First-principles data

At the r2SCAN+rVV10 level, a (010)-oriented surface of scandium sulfide (Sc2S3) (Fddd, No. 70) (slab thickness = 10.3 Å) shows a computed Eg^dir of 1.470 eV. As measured, bulk Sc2S3 (Fddd) has a band gap of 2.8 eV.
According to PBEsol, Si substituting for B (site 2 of 2) in beta-HgB4O7 (1 out of 16) has a computed widest band gap in the vicinity of the Fermi level of 3.667 eV and a computed energy separation between the highest filled and lowest empty states of 0.000 eV.
At the PBEsol level, NbCoPtAl intermetallic (F222, No. 22) shows a volume per atom of 14.2 Å3/atom.
At the r2SCAN+rVV10 level, Te substituting for Se in beta-InSe (1 out of 16) shows an energy of substitution of 0.54 eV.